DFT results

| Crystal | Symmetry | Case | Method | Remark | Result |
|---|---|---|---|---|---|
| W3NbS7Te | P3m1, trigonal | N on the S site (N_S) (site 4 of 7), 1 in 21 | rVV10 | - | electronic DOS in a window of about ±0.4 eV centered on the Fermi energy 0.352 states/eV per atom |
| hexagonal LaH3O3 | P63/m | (0001) surface, 7.6 Å film | DFT-PBEsol | - | electron affinity χ 1.57 eV |
| PbBa3O4 | P4mm, tetragonal | - | r²SCAN+D3(BJ) | doubtful: the cell and its end members may not have kept one structure | mixing enthalpy with respect to P4/nmm PbO and P4/nmm BaO 2.283 meV per atom |
| Pb4SnSe2Te3 | Cm | - | DFT-HSE06 | - | computed largest eigenvalue gap in the neighborhood of the Fermi level 0.914 eV; computed energy separation between the highest filled and lowest empty states 0.914 eV |
| SrPtO3 | R-3 | (11-20) surface, 8.3 Å film | r²SCAN+D3(BJ) | - | E_vac − E_VBM 4.70 eV |
| Zr3GeO8 | I-42m | - | M06-SX | - | computed largest eigenvalue gap in the neighborhood of the Fermi level 6.357 eV; computed energy separation between the highest filled and lowest empty states 6.357 eV |
| PtSnS3Se | Cm, monoclinic | nanosheet, 2 layers | r²SCAN+D3(BJ) | - | energy of cleavage 0.36 J/m² |
| Zr3S2Se3Te | Cm | sheet, 1 layer | mBEEF | - | electron affinity χ 5.24 eV |
| Ta5VPt2 | P-4m2 | Al substituting for Pt, 1 in 8 | PBEsol+DMFT | - | largest paramagnetic-state d-shell local moment at long times 0.694 μ_B; largest instantaneous d-shell moment m_inst 1.974 μ_B |
| TaTiScO6 | P42nm, tetragonal | (100) slab, 7.1 Å film | DFT-HSE06 | - | computed bandgap 4.37 eV |
| WPd3 | I4/mmm | - | WC | - | electronic DOS in a window of about ±0.2 eV centered on the Fermi energy 0.673 states/eV per atom; average vF 3.872 10⁵ m/s |
| Zn2LaBaSi2 | P-3m1, trigonal | - | MACE-MPA-0 (machine-learned potential) | - | G_VRH 34.88 GPa; Hill-averaged Young's modulus 84.41 GPa; C11 119.1 GPa; C12 24.21 GPa; C13 26.83 GPa; C33 61.75 GPa |
| SnAgScS4 | Imma, orthorhombic | neutral Ag vacancy defect (Vac_Ag), 28-atom cell, from the pure elements | DFT-PBEsol | - | defect formation enthalpy ΔHf 1.25 eV |
| BaSiSe3 | C2/m, monoclinic | - | DFT-HSE06 | - | shortest nearest-neighbor distance 2.220 Å |
| Zn3MgSr4 | Pmm2, orthorhombic | - | optB88-vdW | - | electronic DOS in a window of about ±0.4 eV centered on the Fermi energy 0.910 states/eV per atom |
| NbTaSr2O6 | P4/mmm, tetragonal | neutral O vacancy defect (Vac_O) (next to 1 Nb and 1 Ta), 30-atom cell | HSE12s | - | electronic DOS in a window of about ±0.4 eV centered on the Fermi energy 0.207 states/eV per atom |
| stannite Cu2HgSiTe4 | I-42m | In substituting for Si, 1 in 5 | DFT-r2SCAN | doubtful | ΔE_sub -0.77 eV |
| Ga8ZnNi6 | R-3, rhombohedral | (10-11) slab, 11.1 Å film | DFT-PBEsol | - | γ_surf 1.77 J/m² |
| In3Ag3Ni4 | P-3m1, trigonal | neutral Ag vacancy defect (Vac_Ag) (11-fold site), 30-atom cell | DFT-PBEsol | - | electronic DOS in a window of about ±0.4 eV centered on the Fermi energy 0.605 states/eV per atom |
| InCu5Au6 | - | film with its surfaces parallel to the (001) planes, about 13 Å thick ({110} on the underlying cubic axes), with Ag for the outermost Au | N12 | - | E_vac − EF 4.31 eV |
| AlHgZn2Sr2 | P-6m2, hexagonal | - | SG4 | doubtful: the cell and its end members may not have kept one structure | mixing enthalpy with respect to P-6m2 Sr2Zn3Al and P-6m2 Sr2Hg3Al -6.524 meV per atom |
| MgPt6Sn | P4/mmm | - | DFT-r2SCAN | - | unit cell dimension a 3.972 Å; lattice constant c 7.970 Å |
| In6Pt | P4/mmm, tetragonal | - | r²SCAN+SOC | - | electronic DOS in a window of about ±0.4 eV centered on the Fermi energy 0.442 states/eV per atom |
| Ga2MnO4 | I-4, tetragonal | Fe on the Mn site (Fe_Mn), 1 in 5 | DFT-r2SCAN | - | unit cell dimension a 4.725 Å; lattice constant c 8.422 Å; mean dopant-site bond length (CN = 4) 2.008 Å; change in average atomic volume -0.401 % |